First-principles data

Crystal & Symmetry & Case & Theory & Result \\
\hline
wolframite-type MoMgO$_{4}$ & - & (110) surface plane, 7.2 Å thick layer & r²SCAN+rVV10 & γ$_{surf}$ 1.03 J/m^2 \\
RbGeF$_{2}$Cl & #11 & (010) surface plane, 12.0 Å thick layer & r2SCAN meta-GGA & EA 2.13 eV \\
PdTa$_{2}$C & #166 & V$_{\mathrm{C}}^{×}$ center, 28-site supercell & HISS & density of states within about 0.4 eV of the Fermi energy 0.421 states/eV per atom \\
Cu$_{2}$Nb & #191 & (11-20) surface plane, 10.6 Å thick layer & r2SCAN meta-GGA & ⟨d$_{NN}$⟩ 2.499 Å; separation of the film's two opposite outermost atomic planes 8.597 Å; separation of the closest pair of atoms 2.422 Å \\